Calculated properties

When Fe at the Al position (FeAl) in α-Al2O3 (1 × 10^20 defects per cm^3, each with charge +1 and 2 unpaired electrons, no phonon scattering by free carriers) is calculated with HSE06 (partly with r2SCAN force constants) + T-matrix and Boltzmann transport (remark: the same calculation in r2SCAN missed its lab check on dopants that give free carriers; the defect's scattering is probably a little low; leaves out scattering by the defect's spin or reorientation; the change in the bonds probably reaches beyond the atoms calculated), the 300 K lattice thermal conductivity k⊥c is 32.4 W/(m·K) and the c-axis lattice thermal conductivity κL at room temperature is 34.1 W/(m·K).